DFT results

At the PBEsol on HSE06 geometries level, the F–N complex (F_O–N_O) in cubic Y2O3 (charge -1, spin 1/2, about C1 symmetry, nucleus: Y with 6 O at 2.28 to 2.34 Å, 3.84 Å from the atom with the most spin) (remark: this charge is never the stable one) shows a N↑ − N↓ in the atom's Voronoi cell of 0.115 electrons.

At the rev-vdW-DF2 level, an ordered monolayer of the sulfonic acid C4H10O3S (R-SO3H → RSO3* + ½ H2, R = butyl) on bare Al(111) (3.63 molecules per nm², 1 per cell) (remark: this kind of calculation missed its lab check; such tilts were far too large) shows a polar angle of the tail axis measured from the substrate normal of 38 °.

At the r2SCAN+rVV10 level, P21/c Hf0.5Zr0.5O2 with 3.12% of the cations replaced by Zn and 3.12% by W (zero stress, one Hf15Zr15ZnWO64 special quasirandom structure (SQS)) (remark: not checked against measurements) shows a shortest cell edge in the pseudocubic setting of 5.099 Å, a pseudocubic lattice parameter b_pc, with a_pc ≤ b_pc ≤ c_pc of 5.197 Å and a pseudocubic long-axis length of 5.264 Å.

At the r2SCAN+rVV10 level, F solute at the Cu(111)∥BLG coincidence-lattice interface (0.66 nm² per solute atom, 12:13 coincidence of surface unit cells, 16.1° in-plane rotation, strain in graphene of -1.5% and -1.5%) (remark: not checked against measurements; an idealized interface, with no sites tried inside the graphene) shows a free-surface segregation energy from a substitutional site in bulk Cu (negative if bound) (solute on the graphene fracture surface) of 0.03 eV.